Computed values

PBEsol+DMFT gives Hf2Nb2CN2 [Imm2] a largest persistent d-electron local moment in the paramagnet of 0.108 μB and a largest instantaneous d-shell magnetic moment of 1.682 μB.